DFT results

At the r2SCAN+rVV10 level, the band of the C-H stretch of CH bonded to two C and Ru (4 modes per cell) at the reacting site before the step O-Ru(EtCp)* + N2H4 → O-Ru(NHNH2)* + EtCpH (earlier: Ru(EtCp)(dmpd) binds at O-H and loses dmpd as Hdmpd; dmpd = 2,4-dimethylpentadienyl) on (101) surface of α-cristobalite SiO₂ with 4.9 Q³ silanols/nm² (1.6 nm² supercell) shows a bond length averaged over the stretching bonds of 1.082 angstrom and a Cartesian force constant of the bonded pair projected onto the bond axis of 33.5 eV/Å².

According to PBEsol, the band of the Hf-O stretch of O bonded to three Hf and Si (mixed with the skeletal bend at Si bonded to two Cl, two O and Si; one mode per cell) at the reacting site after the step O-H* + Si2Cl6 → O-Si(SiCl3)Cl2* + HCl (SiCl3 = trichlorosilyl) on hydroxylated m-HfO₂(1̄11) with 2.3 terminal and 2.3 bridging OH groups per nm² (1.3 nm² supercell) (remark: the product may have lower forms) has a bond length averaged over the stretching bonds of 2.330 angstrom.

According to PBEsol, the band of the N-H stretch of hydrogen-bonded NH bonded to two Si (2 modes per cell) at the reacting site before the step O-H* + HfCl4 → O-HfCl3* + HCl on β-Si3N4(0001) with 6.0 OH and 6.0 NH per nm² (1.5 nm² cell) has a bond length averaged over the stretching bonds of 1.038 angstrom.